Computed values

With vdW-DF-cx, we obtain for a neutral vacancy on the Si sublattice in Ba3 Cu3 Si2 (R3̄m, no. 166) (supercell size: 32 atoms, reference: pure elements) (remark: doubtful: it includes the strain energy of another functional's geometry) a formation energy of 2.58 eV.
With SOGGA, we obtain for neutral interstitial O in F11 Na1 Ti1 Zr2 (C2/m, no. 12) (supercell size: 30 atoms, reference: pure elements) (remark: doubtful: it includes the strain energy of another functional's geometry) a formation energy of -5.08 eV.
Calculations on a neutral vacancy on the Cd sublattice (site 2 of 3) in Cd3 Ga2 Ge1 O8 (Cm, no. 8) (supercell size: 28 atoms, reference: pure elements) with hybrid DFT (HSE06) (remark: doubtful: it includes the strain energy of another functional's geometry) yield a formation energy of 4.47 eV.
With SevenNet-0 (machine-learned potential), we obtain for a neutral vacancy on the W sublattice (site 2 of 6) in Hf1 Ti1 W14 (Cmmm, no. 65) (supercell size: 32 atoms, reference: pure elements) a formation energy of 2.83 eV.
Calculations on neutral interstitial N in Ga2 Rh2 Sr1 (I4/mmm, no. 139) (supercell size: 25 atoms, reference: pure elements) with PET-OMat-S (machine-learned potential) yield a formation energy of 0.66 eV.
Calculations on a neutral vacancy on the Ge sublattice (site 2 of 2) in C1 Ge1 Si2 (Cmm2, no. 35) (supercell size: 32 atoms, reference: pure elements) with DFT-PBEsol yield a formation energy of 0.87 eV.
Calculations on a neutral Ag interstitial in Ag1 Mg1 Y2 (Fm3̄m, no. 225) (supercell size: 32 atoms, reference: pure elements) with BEEF-vdW (remark: doubtful: it includes the strain energy of another functional's geometry) yield a formation energy of 1.22 eV.
With mBEEF, we obtain for a neutral Ga interstitial in Ga2SSe2 (I41md) (50-atom cell, from the pure elements) (remark: doubtful: it includes the strain energy of another functional's geometry) a formation energy of 2.11 eV.